Calculated properties

monoclinic ordered BaSc$_{2}$Hf$_{0.5}$Zr$_{0.5}$O$_{6}$ (space group Pm, No. 6), at 16 GPa | GGA-PBE | calculated band gap E$_{g}$ 3.54 eV